At the r2SCAN+rVV10 level, a shorted capacitor of wurtzite AlN (0001) between Pt(111) electrodes (8 cation planes thick, fcc Pt strained to fit the film, single domain, with 1/3 F added for each outermost cation at its top interface, polarized toward the top interface) (remark: not checked against measurements; an electrode reconstructed) shows a ratio of the out-of-plane polarization in the middle of the film to that of the bulk of 99 %.
At the r2SCAN+rVV10 level, FE Hf0.5Zr0.5O2(111) (Pca2_1) between (111)-oriented platinum plates with no voltage across them (6 cation planes thick, ordered alloy, fcc Pt strained to fit the film, abrupt single-domain model, polarization counted from cubic fluorite, with Al in place of all the outermost cations and 1/2 O removed for each outermost cation at its top interface, polarized toward the top interface) (remark: not checked against measurements; an electrode reconstructed) shows a ratio of the out-of-plane polarization in the middle of the film to that of the bulk of 110 %.
At the r2SCAN+rVV10 level, a shorted metal-insulator-metal capacitor with TaC(110) electrodes and a wurtzite AlN(0001) dielectric (8 cation layers thick, rock-salt TaC strained to match the film, abrupt interfaces, single domain) (remark: not checked against measurements; an electrode reconstructed) shows a ratio of the out-of-plane polarization in the middle of the film to that of the bulk of 100 %.